First-principles data

r2SCAN+rVV10 gives a theta-Al2O3 (010) slab model (space group C2/m, 10 cation layers, no substrate) (Miller indices referred to a 11.8 × 2.9 × 5.6 Å cell, 3 H2O adsorbed per 64 Å² surface cell on each side) (remark: not checked against measurements) a ΔE vs. bulk α phase (R-3c) + free H2O at 0 K of 201.8 meV per cation and an energy of the parent polymorph referenced to bulk α (corundum, R-3c) of 76.9 meV per cation.